Calculated properties

SiC (Pmma, #51) by r2SCAN → electronic density of states near the Fermi level (within about 0.2 eV) 0.124 states/eV per atom
GaBP₂ (P3m1, #156), (112̄0) surface, film thickness 3.5 Å by HSE06@PBE → calculated Eg 2.0 eV
Co₂SrAs₂ (I4/mmm, #139) by RPBE → net magnetic moment μ 0.2 μB/atom
GaAl₃N₄ (P4̄3m, #215) by PBE → crystal density 3.929 g cm⁻³, mean nearest-neighbor separation 1.914 Å, cell length a 4.437 Å, avg. distance from Al to its 4 NNs 1.906 Å, avg. distance from Ga to its 4 NNs 1.968 Å
NiClI (R3m, #160), nanosheet, 1L nanosheet by HSE03 → highest spin magnetic moment among all atomic sites 1.546 μB
MoW₂S₄Se₂ (Cm, #8), nanosheet, layer count 2 by HSE06@PBE (remark: doubtful) → CBM depth below vacuum 4.1 eV
WSSe (P3̄m1, #164), nanosheet, 1L nanosheet by GLLB-SC → electron effective mass m* 0.35 m0
cassiterite (SnO₂), neutral missing O atom (v_{O}), 24-atom cell, O-rich growth conditions by PBE → formation energy 3.9 eV